Relaxed structures from a DFT study of Cr on Zr's site in HfZrO4 (P-1)

They can include metastable forms and reference structures, such as a clean host or a free molecule. Learned potentials proposed many of the starting structures, and made any amorphous part.

A periodic cell (CrHf12O48Zr11, charge -2, atomic moments summing to 3.5 μB), relaxed in r2SCAN with forces of up to 0.22 eV/Å left:
72
Lattice="-6.0065 5.1987 -5.2178 -6.0416 -5.2094 -5.2139 -3.3502 0.0228 10.493" pbc="T T T"
O -8.485 -0.885 -7.017
Cr -10.172 0.128 -6.919
Hf -7.361 -2.371 -6.304
Hf -7.403 2.79 -6.283
O -9.081 1.794 -5.999
O -10.937 -1.28 -5.278
O -6.26 -3.932 -5.105
O -6.25 1.268 -5.093
O -11.494 1.396 -4.942
O -8.094 -1.752 -4.394
O -8.086 3.485 -4.391
Hf -9.797 2.349 -4.158
Hf -9.845 -2.779 -4.129
Zr -12.012 -0.194 -3.705
Zr -6.903 -0.243 -3.677
O -8.62 0.868 -3.386
O -5.373 3.769 -2.757
O -5.299 -1.374 -2.714
O -10.44 -1.348 -2.678
O -5.829 -3.874 -2.483
O -5.814 1.32 -2.466
O -10.916 1.336 -2.416
O -12.769 -0.869 -1.765
O -7.612 -0.901 -1.771
O -2.49 -0.848 -1.802
O -7.639 4.331 -1.773
Zr -14.504 0.228 -1.474
Zr -9.327 0.226 -1.466
Zr -4.231 0.229 -1.501
Hf -6.406 -2.451 -1.062
Hf -6.413 2.866 -1.063
O -8.19 -3.456 -0.781
O -8.136 1.742 -0.764
O -3.041 1.753 -0.805
O -10.035 -1.267 -0.068
O -4.893 -1.247 -0.103
O -5.359 1.288 0.136
O -10.465 1.299 0.166
O -12.357 -1.733 0.849
O -7.246 -1.693 0.824
O -7.22 3.506 0.823
Hf -8.928 -2.804 1.117
Hf -8.908 2.407 1.122
Zr -6.019 -0.223 1.531
Zr -0.859 -0.214 1.543
Zr -11.168 -0.208 1.585
O -7.785 -4.319 1.83
O -12.838 0.91 1.788
O -7.738 0.904 1.838
O -2.631 0.888 1.803
O -4.452 -1.356 2.506
O -9.529 -1.345 2.541
O -9.556 3.874 2.513
O -4.938 1.379 2.749
O -10.087 -3.823 2.772
O -10.039 1.374 2.784
O -6.738 -0.862 3.461
Zr -3.341 0.243 3.708
Zr -8.475 0.238 3.752
Hf -5.566 -2.383 4.167
Hf -5.561 2.845 4.167
O -7.299 -3.442 4.439
O -7.275 1.752 4.447
O -4.005 -1.259 5.122
O -9.112 3.946 5.141
O -9.125 -1.258 5.168
O -4.47 1.298 5.363
O -6.322 -1.715 6.062
Hf -8.038 -2.831 6.382
Hf -8.046 2.405 6.354
Zr -5.133 -0.203 6.77
O -6.865 0.896 7.057
